DFT results

Q: What does r²SCAN give for an O atom (bonded to 1 Ga and 3 Zn; 3.70 Å from the defect) at interstitial H (charge -1; as H on metal; nearest metals Zn at 1.6 Å, Zn at 1.8 Å, Ga at 2.8 Å, Ga at 2.9 Å and Ga at 3.1 Å) in amorphous oxide of Ga and Zn in the atomic ratio 1:2 (remark: such values missed their lab check; a learned potential made the glass; usually not the lowest form at this charge)?
A: The ¹⁷O quadrupolar coupling constant C_Q is -3.87 MHz and the EFG asymmetry parameter η is 0.67.

Task: estimate the PBE0-D3(BJ)//ωB97X-D3(BJ) result for the gas-phase dissociation Sb(vinyl)Cl2 → Sb(vinyl)Cl + Cl (remark: not checked against measurements).
Answer: bond strength (BDE, 0 K) 3.33 eV

Task: estimate the r2SCAN ΔSCF on r2SCAN+rVV10 geometries result for a surface W atom (bonded to 10 W, and to C and Mo of the adsorbate; level with the adsorbate-free surface's top heavy atom; one of 3 alike) beside reacted Mo(CO)6 (split into C5MoO5 (on W) and CO (on W)) on bare W(110) (coverage 0.88 per nm²) (remark: its lab check passed, but had no case like this; other products may be lower).
Answer: W 4f7/2 XPS peak position on a Fermi-referenced binding-energy scale calibrated with one measured line 31.14 eV, tungsten 4f7/2 core-electron binding energy shift (ΔCEBE) from the same level in the substrate -0.26 eV, W 4f7/2 CLS in the initial-state approximation, relative to the substrate peak -0.15 eV and final-state contribution to the W 4f7/2 core-level shift relative to the substrate peak -0.11 eV

Q: What does ωB97M-V//ωB97X-D3(BJ) give for the splitting of a free BClI₂ molecule into neutral BI₂ and Cl fragments (remark: not checked against measurements)?
A: The bond strength (BDE, 0 K) is 5.05 eV.

Q: What does r²SCAN give for the C–B complex (C_Si–B_Si) in 4H-silicon carbide in P6₃mc (4H polytype, charge +1, C1 symmetry, atom: the defect's C, with 4 C as neighbours) (remark: the structure may be metastable in r2SCAN; the structure changed as it relaxed; further local modes may be missing)?
A: The ω_E (stiffest axis, all other atoms clamped) is 848 cm^-1, the Einstein wavenumber along the intermediate principal axis (all other atoms fixed) is 719 cm^-1 and the lowest vibrational wavenumber from the single-atom partial Hessian (all other atoms frozen) is 466 cm^-1.

Q: What does HSE06 ΔSCF on r2SCAN+rVV10 geometries give for a C atom (bonded to 3 H and Al; C-Al 2.03 Å) of intact adsorbed AlMe3 on clean amorphous InGaZnO₄ surface (adsorbate coverage of 0.86 per nm²) (remark: its lab check passed, but had no case like this; one small patch, and a learned potential made the glass; at best metastable, as a reacted form is lower)?
A: The C 1s core ionization energy (relative to the vacuum level of the surface with no adsorbate, calibrated using one experimental peak) is 289.69 eV.

Task: estimate the ωB97M-V/C-PCM//B3LYP-D4 result for OH⁻ attack on Si(OH)₂F-F in water leading to Si–F cleavage (3 additional explicit H₂O, etchant at 1 mol L⁻¹, alternative pathway (associative) rather than the lowest found) (remark: this method missed its lab check).
Answer: Gibbs free energy barrier at 25 °C (largest rise from the reactants or any preceding minimum) 56.9 kJ/mol

Task: estimate the r2SCAN + spin-orbit coupling result for filled skutterudite SnCo₄Sb₁₂ (at the r2SCAN equilibrium geometry).
Answer: specific Sharvin conductance, (001) plane 0.219 ×10¹⁵ S/m², specific Sharvin conductance, (110) plane 0.239 ×10¹⁵ S/m² and specific Sharvin conductance, (111) plane 0.245 ×10¹⁵ S/m²

Task: estimate the HISS result for interstitial Co in sapphire (alumina) (net magnetization 3 μB (q = +2), 2 μB (q = +1)) (remark: this method missed its lab check).
Answer: (2+/1+) double donor level above the valence band 4.23 eV and (2+/1+) double donor level below the conduction band 5.22 eV

Q: What does ωB97M(2)//PBE0-D3(BJ) give for the gas-phase reaction Pt(guan)2 → Pt(guan) + guan (guan: N,N'-diisopropyl-2-dimethylamidoguanidinato) (remark: not checked against measurements)?
A: The bond strength as the dissociation enthalpy at T = 298 K is 481.9 kJ/mol.

Task: estimate the r2SCAN on r2SCAN+rVV10 geometries result for a surface O atom (bonded to H and Si, and to Ga of the adsorbate; donating an H bond to O; 0.1 Å below the adsorbate-free surface's top heavy atom) beside the adsorbed product of the step Ga-O-H* + Hf(NMe2)4 → Ga-O-Hf(NMe2)3* + HNMe2 (earlier: GaMe3 binds at O-H and loses Me as CH4, then H2O replaces the grafted group's Me with OH, releasing CH4 (twice)) on α-cristobalite SiO2(101) with 4.9 single silanols per nm² (coverage 0.61 per nm²) (remark: the product may have lower forms).
Answer: Bader charge on O in the ground state -1.47 e and final-state Bader charge of O, including the core-hole charge -0.92 e

Q: What does transition-state theory on r2SCAN+rVV10 (no better than guessing on published processes) give for the initial uptake of trichloro(cyclopentadienyl)hafnium after the inhibitor aniline (100 Pa; a full layer wherever it stays) on pristine W(110) compared to a-SiO₂ with a surface OH density of 4.1 per nm² (precursor supplied at 10 Pa) (remark: this method missed its lab check on sticking probabilities; first steps on ideal surfaces, not a film's selectivity; one patch of a glass that a learned potential made; the slab has a lower form; this approach missed its lab check on selectivity; uptake on SiO2 may be too low; uptake on W(110) may be too high)?
A: The base-10 logarithm of the uptake rate on W(110) relative to SiO₂ at 150 °C is 1.2, the base-10 logarithm of the uptake rate on W(110) relative to SiO₂ at 250 °C is 2.1 and the base-10 logarithm of the uptake rate on W(110) relative to SiO₂ at 350 °C is 2.3.

Q: What does rev-vdW-DF2 give for the reaction CNH2* → CNH* + H* on Ni(111) (remark: not checked against measurements)?
A: The ΔE of reaction with adsorbates at infinite separation is 0.13 eV.

Task: estimate the LAK + defect scattering theory result for substitutional In on the Si site in cobalt disilicide (CoSi₂) in Fm-3m (remark: not checked against measurements).
Answer: Δρ_0/c in the dilute limit 3.68 μΩ cm per at.%

Task: estimate the scalar-relativistic r2SCAN result for a two-atom system of uncharged Nb and Cd in free space (lowest electronic state found, interaction energy divided by the bare nuclear Coulomb repulsion) (remark: not checked against measurements).
Answer: screening function Φ(R = 0.3 Å) 0.122, screening function Φ(R = 0.35 Å) 0.0978, screening function Φ(R = 0.4 Å) 0.0771, screening function Φ(R = 0.45 Å) 0.0615, screening function Φ(R = 0.5 Å) 0.0502 and screening function Φ(R = 0.6 Å) 0.0347

Task: estimate the RPBE on rescaled rev-vdW-DF2 geometries result for B adsorbed on Al(111) (B at 2.0 at./nm², strongest binding site) (remark: the same calculation in rev-vdW-DF2 missed its lab check on pure metals; a whole plane shifted sideways, so it may depend on the slab's size).
Answer: adsorption energy of B relative to gas-phase BH₃ − 3/2 H₂ (negative = exothermic) 0.48 eV

Q: What does DD-RSH-CAM give for interstitial Fe in h-boron nitride in P6₃/mmc (remark: a lower state may be missing; less sure for a partly filled d or f shell; this method missed its lab check)?
A: The (2+/1+) double donor level above the valence band is 2.49 eV, the (2+/1+) double donor level below the conduction band is 4.24 eV, the (1+/0) donor level above the valence band is 4.97 eV, the (1+/0) donor level below the conduction band is 1.76 eV, the (0/1-) acceptor level above the valence band is 6.51 eV and the (0/1-) acceptor level below the conduction band is 0.22 eV.

Q: What does harmonic transition-state theory on r2SCAN+rVV10//rev-vdW-DF2 give for the reaction Mo(C6H6)2* → Mo(cyclo[CCHCHCHCHCH])(C6H6)* + H* on Mo(110) precovered with 4.6 O per nm² (slab area 1.75 × 10⁻¹⁴ cm² per cell) (remark: the same calculation in rev-vdW-DF2 missed its lab check on clean surfaces' barriers; may be too fast, as any rise to the separated fragments isn't counted)?
A: The log10 of the forward rate constant in s⁻¹ at 200 °C is 6.5, the log10 of the forward rate constant in s⁻¹ at 300 °C is 7.7 and the log10 of the forward rate constant in s⁻¹ at 400 °C is 8.5.

Q: What does transition-state theory on rev-vdW-DF2//r2SCAN+rVV10 give for the reaction O-H* + Ru(acac)3 → O-Ru(acac)2* + Hacac (Ru(acac)3 = tris(acetylacetonato)ruthenium) on OH-terminated amorphous Ta₂O₅ (4.7 OH nm⁻²) (at a gas pressure of 10 Pa, in a 1.27 nm² simulation cell) (remark: this method missed its lab check on sticking probabilities; crowded by its periodic images; one patch of a glass that a learned potential made; the slab has a lower form)?
A: The Arrhenius activation energy of the reaction from the adsorbed state at 250 °C is 1.63 eV, the base-10 logarithm of the unimolecular rate constant from the adsorbed state in s⁻¹ at 250 °C is -2.1, the lg(k_rev/s⁻¹), T = 250 °C is 1.2 and the log10 of the reaction probability at 250 °C is -8.5.

Task: estimate the r2SCAN+rVV10 result for wurtzite-type Al₀.₆₇Sc₀.₃₃N with gadolinium substituted on 12.5% of the cation sites (σ = 0, single SQS configuration, Al₂₆Sc₁₆Gd₆N₄₈).
Answer: cell volume per cation 24.74 Å³, axial ratio c/a 1.497 and mean u parameter 0.4027

Q: What does ωB97M-V/SMD//B3LYP-D4 with no outer waters give for [PtCl₂(OH)₄]2− in water (six-coordinate octahedral, total spin 0)?
A: The Pt–Cl Wiberg bond index is 0.44, the lowest Pt–OH WBI is 0.45 and the Pt–OH Wiberg bond order (highest value) is 0.49.

Task: estimate the rev-vdW-DF2 result for the surface reaction CH₃NH_ads → CH₂NH_ads + H_ads on Ti₅Si₃(0001), Si/Ti termination (remark: this method missed its lab check; the program warned about an electronic state).
Answer: forward barrier E_a,fwd, referenced to the adsorbed reactant 0.80 eV

Q: What does PBEsol ΔSCF on r2SCAN+rVV10 geometries give for a surface Hf atom (bonded to 6 O, and to N of the adsorbate; 1.8 Å below the adsorbate-free surface's top heavy atom) beside intact adsorbed trisilylamine on (-111)-oriented monoclinic HfO₂ after surface hydroxylation (2.3 × 10¹⁴ terminal and 2.3 × 10¹⁴ bridging OH groups/cm²) (adsorbate coverage of 0.76 per nm²) (remark: its lab check passed, but had no case like this; its calibration, in a metal, may not carry over; less sure for a transition metal in a compound)?
A: The Hf 4f7/2 core ionization energy (relative to the vacuum level of the surface with no adsorbate, calibrated using one experimental peak) is 20.98 eV.

Task: estimate the PBEsol (partly with r2SCAN force constants) + T-matrix and Boltzmann transport result for substitutional Ge on the Al site in wurtzite aluminum nitride in P6₃mc (-1 charge state, excluding phonon scattering by free carriers, isotropic average) (remark: the same calculation in r2SCAN missed its lab check on dopants that give free carriers; the defect's scattering is probably a little low).
Answer: lattice thermal conductivity at 300 K for a defect concentration of 1 × 10¹⁷ cm⁻³ 310 W m⁻¹ K⁻¹, 300 K lattice thermal conductivity at a defect density of 1E18 cm-3 294 W m⁻¹ K⁻¹, lattice thermal conductivity at 300 K for a defect concentration of 1 × 10¹⁹ cm⁻³ 225 W m⁻¹ K⁻¹, lattice thermal conductivity κ_L (300 K, 1e20 defects/cm³) 95.1 W m⁻¹ K⁻¹ and k_L (300 K, defect conc. 1e21 cm⁻³) 25.8 W m⁻¹ K⁻¹

Q: What does r²SCAN give for the S_Si substitutional defect at the (114) symmetric [1-10]-tilt grain boundary in C11b MoSi₂ (solute replacing Si at 1.6 Å from the GB plane, coverage of 1 atom per 0.81 nm²) (remark: not checked against measurements)?
A: The solute segregation energy, referenced to a substitutional site in bulk MoSi₂ (negative values favour segregation) is -0.89 eV.

Task: estimate the r2SCAN+rVV10//rev-vdW-DF2 result for the reaction MoO(OH)* → MoO* + OH* on Si-terminated Mo3Si(110) (remark: this method puts whole depositions too far uphill).
Answer: ΔE of reaction with adsorbates at infinite separation 0.52 eV

Task: estimate the r²SCAN result for an O atom (bonded to 3 Ga; 2.65 Å from the defect) at interstitial H (charge -1; as H on metal; nearest metals Ga at 1.6 Å, Zn at 2.1 Å, In at 2.7 Å, Zn at 3.2 Å and Ga at 3.3 Å) in amorphous mixed oxide of indium, gallium and zinc in the atomic proportions 1:3:6 (remark: not checked against measurements; a learned potential made the glass; usually not the lowest form at this charge; includes a lasting rearrangement of the glass; without the cell's charged background, about 0.2 eV higher per unit of positive charge; with the core hole its sign may differ).
Answer: O 1s XPS binding energy shift (initial-state approximation) referenced to the mean of all O sites in the defect-free film 0.55 eV and O 1s binding energy shift in the initial-state approximation, relative to the same atom without the defect -0.21 eV

Q: What does transition-state theory on r2SCAN+rVV10 give for one Ar atom in organosilicate glass (SiCOH) with CH3/Si = 2/3 (Si₂₇C₁₈O₄₅H₅₄ model) (remark: not checked against measurements; the glass is a bond-switching model; uncertain by an order of magnitude or more; a real film may be far more permeable; in some cells what the saddle joins is unconfirmed, or the top is approximate, as no saddle converged)?
A: The log10 P (P in mol m⁻¹ s⁻¹ Pa⁻¹, dilute gas, 25 °C, median of 5 cells) is -16.5, the log10 P (P in mol m⁻¹ s⁻¹ Pa⁻¹, dilute gas, 200 °C, median of 5 cells) is -15.4 and the log10 P (P in mol m⁻¹ s⁻¹ Pa⁻¹, dilute gas, 400 °C, median of 5 cells) is -14.8.

Task: estimate the r2SCAN+rVV10//rev-vdW-DF2 result for orthorhombic silicon phosphide in Cmc2₁ (remark: not checked against measurements).
Answer: heat of formation at 298 K from solid silicon and black phosphorus, with harmonic phonons -0.172 eV per atom

Q: What does PBE0-D3(BJ)//ωB97X-D3(BJ) give for the gas-phase electron-impact dissociative ionization e + MgClBr → MgBr⁺ + Cl + 2e (remark: not checked against measurements)?
A: The thermodynamic threshold (T = 0 K) is 12.29 eV.

Q: What does PBEsol on HSE06 geometries give for interstitial Hf in diamond cubic silicon in Fd-3m (charge +1, spin 3/2, about Td symmetry, nucleus: Si with 4 Si at 2.32 to 2.35 Å, 4.84 Å from the atom with the most spin, mean of 4 alike) (remark: the isotropic part lacks core polarization)?
A: The isotropic hyperfine interaction with the ²⁹Si nucleus is -6.39 MHz and the ²⁹Si anisotropic HFCC A_aniso (A∥ = A_iso + 2A_aniso) is -0.36 MHz.

Task: estimate the r2SCAN-D4//ωB97X-D3(BJ) result for the gas-phase dissociative ionization e⁻ + SiEtCl3 → SiCl3 + C2H5⁺ + 2 e⁻ (remark: not checked against measurements).
Answer: thermodynamic threshold (T = 0 K) 11.78 eV